h-boron nitride (P63/mmc), antisite N on the B sublattice, at the measured lattice, charge +1, spin 1/2, about D3h symmetry, nucleus: B with 3 N at 1.44 to 1.46 Å, 5.0 Å from the atom with the most spin, mean of 6 alike by r2SCAN on HSE06 geometries → ¹¹B quadrupolar coupling constant C_Q 3.71 MHz, spin density integrated over the atom's Voronoi cell 0.000 electrons